Calculated properties

Mg4Se3Te (R3m) was studied in hybrid DFT (HSE06), where its theoretical smallest valence-to-conduction band separation at the same k-point equals 2.46 eV.